DFT (r2SCAN) run on Pt3SSe4Y8 (R-3m, no. 166) finished: bulk modulus B = 76 GPa
DFT (r2SCAN) run on MgRhZn2 (I4/mmm, no. 139) finished: bulk modulus B = 121 GPa
r2SCAN+U run on Ca2O4V (Pbam, no. 55) finished: bulk modulus B = 144 GPa
DFT (r2SCAN) run on CaZnSbF (P4/nmm) finished: bulk modulus B = 56 GPa
DFT (r2SCAN) run on Au3GeY2 (Pmm2, no. 25) finished: bulk modulus B = 102 GPa
DFT (r2SCAN) run on RhTa6W (I4/mmm, no. 139) finished: bulk modulus B = 230 GPa
DFT (r2SCAN) run on BaAu2ZnSn (I-4m2) finished: bulk modulus B = 66 GPa
r2SCAN+rVV10 run on C10H8O3 (P-1, no. 2) finished: bulk modulus B = 14 GPa
DFT (r2SCAN) run on AlMgSc (P6_3/mmc, no. 194) finished: bulk modulus B = 67 GPa
r2SCAN+rVV10 run on Bi4Ca2MgZn (I-4m2, no. 119) finished: bulk modulus B = 40 GPa
DFT (r2SCAN) run on CaMnCoP2 (I-4m2) finished: bulk modulus B = 62 GPa
DFT (r2SCAN) run on Rh9Si2Ti3Y3 (P-62m, no. 189) finished: bulk modulus B = 174 GPa
DFT (r2SCAN) run on KCuPO4 (P21) finished: bulk modulus B = 54 GPa
DFT (r2SCAN) run on IrNi2Zn3 (P-3m1, no. 164) finished: bulk modulus B = 189 GPa
DFT (r2SCAN) run on Fe4Ru8Ga3Ge (R-3m) finished: bulk modulus B = 239 GPa
DFT (r2SCAN) run on Na6(SO4)2ClF (Fm-3m) finished: bulk modulus B = 47 GPa